Computed values

the first transition state in the aqueous cleavage of the Si-Si bond of SiF3-Si(GeH3)3 (a cluster model of SiGe) by water (3 further explicit waters, in pure water, associative path; at this point: Si-O forms and H transfer) was studied in ωB97M-V/SMD//B3LYP-D4, where its Si–Si(leaving group) Wiberg bond index equals 0.88, its q_IAO(central Si) equals 1.70 e, its IAO charge on the leaving Si equals -0.14 e and its Wiberg bond index of the forming Si–O bond equals 0.25. The reaction MoCl5 → MoCl4* + Cl* (dissociative adsorption) on bare Ir(111) (1.02 nm² cell) was studied in RPBE//r2SCAN+rVV10 (remark: r2SCAN+rVV10 missed its lab check on barriers), where its Ea (relative to the adsorbed state) equals 0.15 eV, its transition state energy with respect to the isolated reactants equals -1.11 eV and its Ea,rev equals 0.26 eV. InMe3 adsorbed on Ge(111), with one H on each top Ge atom (coverage 0.80 per nm², intact) was studied in r2SCAN+rVV10 (remark: at best metastable, as a reacted form is lower in r2SCAN+rVV10), where its d_min(In_ads-H_surf) equals 2.24 Å. Within r2SCAN, Ag on Dy's site in Dy2O3 (Ia-3) (on the 8a site with 6 O neighbours at a mean 2.28 Å) (remark: the spin is unsure) is found to have a number of unpaired spins in the +2 charge state (4f electrons not counted) of 0.0, a number of unpaired spins in the +1 charge state (4f electrons not counted) of 1, a number of unpaired spins in the -1 charge state (4f electrons not counted) of 1 and a number of unpaired spins in the -2 charge state (4f electrons not counted) of 0.0. interstitial F in amorphous In-Ga-Zn oxide (In:Ga:Zn = 2:3:1) (charge -1, as a fluoride ion, with F bonded to Ga at 1.99 Å, Ga at 1.99 Å) was studied in r2SCAN (remark: a learned potential made the glass), where its highest harmonic vibrational frequency of the defect atoms (host fixed) equals 387 cm^-1 and its Bader effective charge of that F equals -0.79 e. A Ga atom (bonded to 2 O at 1.78 to 1.95 Å and 2 N at 1.92 to 1.93 Å; 2.0 Å from the defect's centre; 0.7 Å into the GaN from the interface at the Ga face (0001) of GaN) at an N vacancy (charge -1; 1.3 Å into the GaN from the interface at the Ga face (0001) of GaN) in a stack of SiO₂ on the polar planes of GaN was studied in PBEsol ΔSCF on HSE06 geometries (remark: atoms' shifts narrowly missed their lab check; one small model of the interface; atoms move off their sites), where its Ga 2p core-level shift relative to the mean binding energy inside defect-free GaN equals -0.43 eV, its initial-state contribution to the Ga 2p core-level shift relative to the mean line position inside defect-free GaN equals -0.81 eV and its core-hole screening term in the gallium 2p photoemission shift from the mean line inside the GaN before the defect is introduced equals 0.38 eV. CHCCHC_ad → 2 CHC_ad on Rh(100) was studied in harmonic transition-state theory on optB88-vdW//rev-vdW-DF2 (remark: the same calculation in rev-vdW-DF2 missed its lab check on barriers), where its log10 of the forward rate coefficient in s⁻¹ at 200 °C equals 3.4, its log10 of the forward rate coefficient in s⁻¹ at 300 °C equals 5.2, its log10 of the forward rate coefficient in s⁻¹ at 400 °C equals 6.5 and its log10 of the reverse rate coefficient in s⁻¹ per surface site at 300 °C, for unit coverages of the reacting species equals 2.0. Within rev-vdW-DF2, OsOF₅ (solid) (molecular crystal (Pna21, 4 f.u. per primitive cell)) (remark: this method missed its lab check on differences between like compounds; probably too high, as the crystal has no thermal expansion or disorder) is found to have a solid-to-vapor entropy change at 1 bar and 298 K of 169 J/(mol K). Ta on Hf's site next to interstitial H in HfZrO4 (Pc) (an ordered alloy, in its lowest form at each charge) was studied in DD-r2SCAN (remark: not checked against measurements), where its ΔV_rel (q = -2, EF = EV) equals 4.5 Å3, its relaxation volume (charge state -2, electron reservoir at the CBM) equals 0.2 Å3, its dΔE_f/dε for (001) in-plane biaxial strain (positive in tension), q = -2, εF = 0 at the VBM equals -25 meV/% and its dE_f/dε (uniaxial stress ∥ [100], tensile ε > 0, q = -2, EF = E_VBM) equals 46 meV/%. A Zn atom (bonded to 3 O and 1 H; to 4 O without the defect; 1.68 Å from the defect) at interstitial H (charge -1; as H on metal; nearest metals Zn at 1.6 Å, Zn at 1.7 Å, Ga at 2.5 Å, Zn at 2.9 Å and Zn at 2.9 Å) in a-GaZnO (Ga:Zn = 1:2) was studied in LAK on r2SCAN geometries (remark: such values missed their lab check; a learned potential made the glass; usually not the lowest form at this charge; includes a lasting rearrangement of the glass), where its ⁶⁷Zn NMR quadrupolar coupling parameter C_Q equals 19.6 MHz. Bi on Ca's site in CaF2 (Fm-3m) was studied in r2SCAN with HSE06 band edges (remark: a further charge may be stable; the carriers may be the host's own; a charge may not be stable), where its highest stable charge state equals 3 e. Within r2SCAN+rVV10, an AbA–BcB–AbA–CaC–AbA–BcB-stacked 6-layer WSe₂ slab (stacking notation starts at the bottom, capitals mark anions) (remark: not checked against measurements) is found to have a binding energy per interface between layers of 21.92 meV/Å^2. A Ga atom (bonded to 4 O; 2.75 Å from the defect) at interstitial H (charge +1; as a hydroxyl; nearest metals Ga at 2.6 Å, Ga at 2.6 Å, Ga at 2.7 Å, Ga at 3.1 Å and In at 3.3 Å) in a-InGaO (In:Ga = 1:2) was studied in LAK on r2SCAN geometries (remark: such values missed their lab check; a learned potential made the glass; includes a lasting rearrangement of the glass; the sign means little, as η is near 1), where its C_Q (e²qQ/h) of ⁷¹Ga equals -19.9 MHz. Ti–O bond cleavage in Ti(OH)₂F-OTi(OH)₃ (a cluster model of TiO₂) by HF₂⁻ in aqueous solution (1 M etchant, 3 more waters treated explicitly, bond from the metal to the incoming group forms first) was studied in ωB97M-V/C-PCM//B3LYP-D4 (remark: this method missed its lab check; includes the metal's uptake of water; the metal may hold too few waters; forms with a further bridge, which can be much lower, were left out), where its free energy of the pre-reaction complex with respect to the isolated reactants at 25 °C equals -27.6 kJ/mol, its ΔG‡(TS1) vs. separated reactants (Ti–F formation, 25 °C) equals -13.4 kJ/mol, its Gibbs free energy at 25 °C of intermediate Int1 (after the metal binds a new ligand other than water, before bond cleavage) referenced to the infinitely separated reactants equals -63.3 kJ/mol, its relative free energy of TS2 at 25 °C (Ti-F bond formation, separated reactants taken as zero) equals -29.1 kJ/mol, its Gibbs free energy of the second intermediate (bond intact, new non-water ligand on the metal) relative to the separated reactants at 25 °C equals -89.0 kJ/mol and its free energy at 25 °C of the third activated complex (cleavage of the Ti-O bond) with the separated reactants taken as zero equals -23.2 kJ/mol. Within r2SCAN+rVV10, the reaction HBr(g) → Br(surface) + 1/2 H2(g) on Br-covered Mo(100) at a coverage of 10.1 Br atoms/nm², starting from the clean surface (periodic surface cell, 0.79 nm² in area) (remark: this method missed its lab check; r2SCAN+rVV10's magnetism here may be an artefact) is found to have a mean reaction energy between zero coverage and this coverage of -2.12 eV. An ordered monolayer of the phosphonic acid C4H11O3P (R-PO(OH)2 → RPO3H* + H*, R = butyl, H* on a surface anion) on bare (101̄0)-oriented GaN surface (2.43 molecules per square nanometre, with 2 in the computational cell) was studied in optB88-vdW on rev-vdW-DF2 geometries (remark: this kind of calculation missed its lab check; such changes were mostly too negative; protons moved, so the layer isn't quite the equation's product), where its ΔΦ (vacuum level shift, no band bending) equals 0.52 eV.